Simulation summary

| crystal | symmetry | method | calculated band gap E_g [eV] |
|---|---|---|---|
| hexagonal CsLi3F4 | P-62c | HSE06 hybrid DFT | 8.07 |
| trigonal Ge6HBr5 | P3m1 | HSE06 with spin-orbit coupling | 1.07 |
| orthorhombic cesium bismuth molybdate | Pccm | G0W0 with spin-orbit coupling | 4.06 |
| monoclinic Li6Cu5CoO12 | C2/m | r2SCAN meta-GGA | 0.00 |
| Li5N2H | Imm2 | HSE06 hybrid DFT | 2.24 |
| hexagonal cadmium cyanamide | P6_3/mmc | HSE06 hybrid DFT | 3.38 |
| monoclinic PtSiS | P2_1/c | GW (G0W0 from r2SCAN) | 1.40 |
| La3MgO4N | P4/mmm | HSE06 hybrid DFT | 1.46 |
| hexagonal InGaS2 | P6_3mc | HSE06 hybrid DFT | 1.97 |
| orthorhombic PbIn2S4 | Pnma | r2SCAN+rVV10 | 1.74 |
| monoclinic TiSn2O6 | Cm | r2SCAN meta-GGA | 2.64 |
| defect chalcopyrite zinc thiogallate | - | r2SCAN meta-GGA | 2.93 |
| orthorhombic cesium dibromoiodide | Pnma | HSE06 hybrid DFT | 3.14 |
| orthorhombic PbSc2S4 | Pnma | r2SCAN+rVV10 | 1.90 |
| rhombohedral CaGeTe2 | R-3m | HSE06 hybrid DFT | 2.08 |
| rhombohedral AgRh(CO3)2 | R-3 | an optimally tuned hybrid with spin-orbit coupling | 5.26 |